DFT results

| compound | system | theory | remark | W 4f7/2 core-level binding energy relative to EF (calibrated against one experimental peak) [eV] | W 4f7/2 core-level shift with respect to the substrate line [eV] |
|---|---|---|---|---|---|
| adsorbate-free W(110) | surface W atom (bonded to 10 W, and to 2 C of the adsorbate; level with the adsorbate-free surface's top heavy atom) beside the adsorbed product of the step W(CO)6 → W(CO)5* + CO*, coverage 0.88 per nm² | PBEsol ΔSCF on r2SCAN+rVV10 geometries | its lab check passed, but had no case like this; the product may have lower forms | 31.06 | -0.33 |